* gas-phase reaction BH2OC(CH3)(CHC(CH3)(O)) → CH3C(O)CHCCH2 + BH2OH: PBE0-D3(BJ) (remark: not checked against measurements) ΔrH(298 K) 222.3 kJ mol⁻¹, reaction entropy change, ΔSr, at 298 K and 1 bar 196 J/(mol K)
* gas-phase insertion reaction of SiH2 with Ti(CH3)Cl3 giving Ti(SiH2Cl)(CH3)Cl2: PW6B95-D3(BJ)//ωB97X-D3(BJ) (remark: the same calculation in ωB97M-V missed its lab check on transition metals' reaction enthalpies) ΔrH(298 K) -136.0 kJ mol⁻¹
* gas-phase conversion of SiHCl3 to SiHCl2NHNH2 via protonolysis by N2H4 with release of HCl: r²SCAN-D4//ωB97X-D3(BJ) ΔrH(298 K) 19.1 kJ mol⁻¹
* gas-phase reaction Al(CH3CH(CH3)O)(CH3)2 + Si(OOH)(OSiH3)3 → Al(OOSi(OSiH3)3)(CH3)2 + CH3CH(CH3)OH, second reactant: a molecular model of a hydroperoxide; surface modeled: silica: r²SCAN-D4//ωB97X-D3(BJ) (remark: not checked against measurements; the new group bends back onto the metal, which a surface may not allow) ΔrH(298 K) -47.3 kJ mol⁻¹
* the gas-phase reaction SiCl3OH → SiCl3O + H: optB88-vdW//PBE0-D3(BJ) (remark: not checked against measurements) ΔrH(298 K) 492.4 kJ mol⁻¹
* gas-phase reaction Al(CH3CH(CH3)O)Cl2 → Al(CH3)Cl2 + CH3CHO: RPBE//PBE0-D3(BJ) (remark: not checked against measurements) ΔrH(298 K) 102.8 kJ mol⁻¹
* gas-phase reaction RhCl(PF3)2 → Rh(PF3)2 + Cl: CCSD(T)//PBE0-D3(BJ) (remark: not checked against measurements) ΔrH(298 K) 365.1 kJ mol⁻¹
* gas-phase reaction TeH(OMe) → Te + MeOH: PBE0-D3(BJ) (remark: not checked against measurements; spin-orbit coupling is treated only roughly) ΔH_rxn at 298 K 44.5 kJ mol⁻¹, ΔS(298 K, 1 bar) for the reaction 111 J/(mol K)
* the gas-phase reaction MoOF4 + Si(OH)(CH3)(OSiH3)2 → Mo(OSi(CH3)(OSiH3)2)(OH)F4, second reactant: a molecular model of a silanol beside a methyl; surface modeled: a low-k organosilicate: ωB97M-V//ωB97X-D3(BJ) (remark: not checked against measurements) ΔrH(298 K) 8.7 kJ mol⁻¹, Gibbs free energy of the products relative to the reactants at 100 °C and 1 bar 81.0 kJ mol⁻¹, Gibbs free energy of the products relative to the reactants at 200 °C and 1 bar 100.5 kJ mol⁻¹, Gibbs free energy of the products relative to the reactants at 300 °C and 1 bar 119.7 kJ mol⁻¹, Gibbs free energy of the products relative to the reactants at 400 °C and 1 bar 138.7 kJ mol⁻¹
* gas-phase reaction Ru(CO)4 → Ru(CO)3 + CO: PBE0-D3(BJ) (remark: not checked against measurements) ΔrH(298 K) 178.1 kJ mol⁻¹, reaction entropy change, ΔSr, at 298 K and 1 bar 154 J/(mol K)
* the gas-phase protolysis GeCl4 + HCOOH → GeCl3OCHO + HCl: PW6B95-D3(BJ)//ωB97X-D3(BJ) ΔrH(298 K) 35.3 kJ mol⁻¹
* gas-phase reaction Zr(NEtMe)(OMe)3 → Zr(NHMe)(OMe)3 + C2H4: ωB97M-V//PBE0-D3(BJ) (remark: not checked against measurements) ΔH_rxn at 298 K 84.8 kJ mol⁻¹, G(products) − G(reactants) at 298 K and 1 bar 32 kJ mol⁻¹, G(products) − G(reactants) at 500 K and 1 bar -4 kJ mol⁻¹, G(products) − G(reactants) at 700 K and 1 bar -40 kJ mol⁻¹
* the gas-phase reaction AlH2(CH3O) → AlH(CH3O) + H: RPBE//PBE0-D3(BJ) (remark: not checked against measurements) ΔrH(298 K) 321.7 kJ mol⁻¹
* gas-phase reaction Al(N(CH3)2)2Cp → Al(CH3NCH2)Cp + HN(CH3)2: ωB97M(2)//PBE0-D3(BJ) (remark: not checked against measurements) ΔrH(298 K) 246.2 kJ mol⁻¹
* exchange reaction MoCl5(g) + AlH(CH3)2(g) → MoHCl4(g) + Al(CH3)2Cl(g): CCSD(T)//ωB97X-D3(BJ) (remark: not checked against measurements) ΔrH(298 K) -117.2 kJ mol⁻¹
* MoOCl3 + HCl abstraction channel of the gas-phase H + MoOCl4 reaction: PBE0-D3(BJ)//ωB97X-D3(BJ) (remark: the same calculation in ωB97M-V missed its lab check on transition metals' reaction enthalpies) ΔrH(298 K) -221.4 kJ mol⁻¹
* gas-phase reaction La(dmap)3 + H2O → La(OH)(dmap)2 + Hdmap, dmap: 1-dimethylamino-2-propoxo: ωB97M-V//PBE0-D3(BJ) (remark: not checked against measurements) ΔH_rxn at 298 K 48.2 kJ mol⁻¹, G(products) − G(reactants) at 298 K and 1 bar 31 kJ mol⁻¹, G(products) − G(reactants) at 500 K and 1 bar 18 kJ mol⁻¹, G(products) − G(reactants) at 700 K and 1 bar 5 kJ mol⁻¹
* gas-phase reaction Sc(OiPr)3 + NH3 → Sc(NH2)(OiPr)2 + iPrOH: ωB97M-V//PBE0-D3(BJ) (remark: not checked against measurements) ΔH_rxn at 298 K 73.0 kJ mol⁻¹, G(products) − G(reactants) at 298 K and 1 bar 66 kJ mol⁻¹, G(products) − G(reactants) at 500 K and 1 bar 58 kJ mol⁻¹, G(products) − G(reactants) at 700 K and 1 bar 50 kJ mol⁻¹
* exchange reaction Ta(CH3)3Cl2(g) + Si2H6(g) → TaH(CH3)2Cl2(g) + CH3SiH2SiH3(g): ωB97M-V//ωB97X-D3(BJ) (remark: not checked against measurements) ΔrH(298 K) -2.6 kJ mol⁻¹, Gibbs free energy of the products relative to the reactants at 100 °C and 1 bar -10.9 kJ mol⁻¹, Gibbs free energy of the products relative to the reactants at 200 °C and 1 bar -13.3 kJ mol⁻¹, Gibbs free energy of the products relative to the reactants at 300 °C and 1 bar -15.7 kJ mol⁻¹, Gibbs free energy of the products relative to the reactants at 400 °C and 1 bar -18.1 kJ mol⁻¹
* gas-phase reaction Ge(vinyl)Cl3 → GeHCl3 + C2H2: ωB97M-V//PBE0-D3(BJ) (remark: not checked against measurements) ΔH_rxn at 298 K 180.2 kJ mol⁻¹, G(products) − G(reactants) at 298 K and 1 bar 139 kJ mol⁻¹, G(products) − G(reactants) at 500 K and 1 bar 110 kJ mol⁻¹, G(products) − G(reactants) at 700 K and 1 bar 80 kJ mol⁻¹
* gas-phase reaction CH2CHCHCHCCH → CH2CHCHCCCH + H: PBE0-D3(BJ) (remark: not checked against measurements) ΔrH(298 K) 400.0 kJ mol⁻¹, reaction entropy change, ΔSr, at 298 K and 1 bar 129 J/(mol K)
* gas-phase reaction SiH3Cl → SiH2 + HCl: PBE0-D3(BJ) ΔH_rxn at 298 K 322.8 kJ mol⁻¹, ΔS(298 K, 1 bar) for the reaction 143 J/(mol K)
* gas-phase reaction TaI5 + H2 → TaHI4 + HI: ωB97M(2)//PBE0-D3(BJ) (remark: not checked against measurements) ΔH_rxn at 298 K 97.1 kJ mol⁻¹
* gas-phase reaction SnF4 + NH3 → SnF3(NH2) + HF: ωB97M(2)//PBE0-D3(BJ) (remark: not checked against measurements) ΔH_rxn at 298 K 22.5 kJ mol⁻¹